r2SCAN meta-GGA gives SrGeF$_{6}$ [#84] a formation energy of -3.29 eV per atom.
r2SCAN+rVV10 predicts that niobium tungsten molybdenum oxide (Nb$_{2}$WMo$_{2}$O$_{14}$) [#12] has a formation energy of -2.42 eV per atom.
r2SCAN meta-GGA predicts that scandium hafnium tin nitride (Sc$_{2}$Hf$_{8}$Sn$_{2}$N$_{9}$) [#166] has a formation energy of -1.71 eV per atom.
r2SCAN meta-GGA gives Ca2BCN [Cmcm] a formation energy of -0.82 eV per atom.
DFT (PBEsol) gives SrLaNiCuGe$_{2}$N$_{2}$ [#25] a formation energy of -0.72 eV per atom.
r2SCAN meta-GGA predicts that rock-salt ScO has a formation energy of -3.12 eV per atom.
r2SCAN+rVV10 predicts that hafnium germanide (HfGe$_{2}$) [#180] has a formation energy of -0.46 eV per atom.
r2SCAN+rVV10 gives Na16Hg3Te8 [I4/mmm] a formation energy of -0.94 eV per atom.
r2SCAN meta-GGA gives SrTiN2 [P4/nmm] a formation energy of -1.62 eV per atom.
r2SCAN meta-GGA gives intermetallic Hf$_{2}$Al [#194] a formation energy of -0.31 eV per atom.
r2SCAN+U+rVV10 gives sodium copper oxide (NaCu$_{2}$O$_{4}$) [#88] a formation energy of -0.70 eV per atom.
r2SCANh predicts that Lu15UW7SbO48 [P1] has a formation energy of -3.23 eV per atom.
r2SCAN+rVV10 predicts that potassium lanthanum telluride (KLa$_{3}$Te$_{4}$) [#194] has a formation energy of -1.78 eV per atom.
r2SCAN meta-GGA predicts that intermetallic Sc$_{2}$WAl$_{3}$ [#63] has a formation energy of -0.40 eV per atom.
r2SCAN meta-GGA gives tantalum tungsten technetium oxide (TaW$_{5}$TcO$_{21}$) [#1] a formation energy of -2.25 eV per atom.
HSE06 hybrid DFT predicts that barium cobalt fluoride (BaCo$_{2}$F$_{6}$) [#225] has a formation energy of -3.00 eV per atom.